DFT results

## TaSeS (space group P3m1)
r2SCAN+rVV10, from the optical spectrum results
conduction-electron plasma energy: 4.52 eV

## Sr2Mn2CuAs3 (space group P6_3/mmc)
r2SCAN results
average volume per atom: 22.9 Å3/atom